Simulation summary

reaction CH3C(O)2CHC(CH2)O* + O* → CH3C(O)2CHC(CH)O* + OH* on the Ir(100) surface
functional: optB88-vdW//rev-vdW-DF2
remark: the same calculation in rev-vdW-DF2 missed its lab check
activation energy E_a (reference: reactants adsorbed separately): 1.29 eV

reaction CH2CH(CH)O* + O* → CHCH(CH)O* + OH* on the Rh(100) surface
functional: r2SCAN+rVV10//rev-vdW-DF2
remark: the same calculation in rev-vdW-DF2 missed its lab check
activation energy E_a (reference: reactants adsorbed separately): 1.27 eV

MoOCl4* + H* → MoOCl3* + HCl* on Mo/Si-terminated tetragonal MoSi2(110)
functional: RPBE//rev-vdW-DF2
activation energy E_a (reference: reactants adsorbed separately): 1.12 eV

reaction CH2CHC* + O* → CHCHC* + OH* on the Pt(111) surface
functional: r2SCAN+rVV10//rev-vdW-DF2
remark: the same calculation in rev-vdW-DF2 missed its lab check
activation energy E_a (reference: reactants adsorbed separately): 1.49 eV

reaction Ni(tmeda)Cl* + Al(CH3)2Cl2* → Ni(tmeda)(CH3)Cl* + Al(CH3)Cl2* on Al-terminated NiAl(100), tmeda: tetramethylethylenediamine
functional: optB88-vdW//rev-vdW-DF2
remark: the same calculation in rev-vdW-DF2 missed its lab check
activation energy E_a (reference: reactants adsorbed separately): 1.71 eV

reaction ZrHCp2Cl* + H* → ZrCp2Cl* + H2* on Al-terminated D023-ZrAl3(110)
functional: optB88-vdW//rev-vdW-DF2
remark: the same calculation in rev-vdW-DF2 missed its lab check
activation energy E_a (reference: reactants adsorbed separately): 1.17 eV

reaction Ru(CH2CHCHCH2)(PhEt)* + O* → Ru(CH2CHCHCH2)* + cyclo[C(CH2CH3)CH(O)CHCHCHCH]* on Ru(10-15) precovered with 5.9 O per nm², 1.69 nm² cell, PhEt: ethylbenzene
functional: r2SCAN+rVV10//rev-vdW-DF2
remark: the same calculation in rev-vdW-DF2 missed its lab check on clean surfaces' barriers; the layer rearranges into a higher form than its reference, and a lower one may exist; the search may have missed a lower arrangement of the layer; only an estimate, as no saddle converged
activation energy E_a (reference: reactants adsorbed separately): 1.51 eV

the reaction MoCp(CO)2(NO)* + O* → Mo(CO)2(NO)* + cyclo[CH(O)CHCHCHCH]* on Mo(110) precovered with 4.6 O per nm², 1.75 nm² cell
functional: optB88-vdW//rev-vdW-DF2
remark: the same calculation in rev-vdW-DF2 missed its lab check on clean surfaces' barriers; only an estimate, as no saddle converged; further bonds break past the saddle
activation energy E_a (reference: reactants adsorbed separately): 4.48 eV

the reaction Hf(NH)F* + H* → Hf(NH)* + HF* on Hf/N-terminated HfN(100)
functional: RPBE//rev-vdW-DF2
remark: freeing the products takes more than this barrier; the path's real top is probably higher; a lower minimum lies just before the saddle; only an estimate, as no saddle converged; a reactant or product has no intact minimum
activation energy E_a (reference: reactants adsorbed separately): 2.97 eV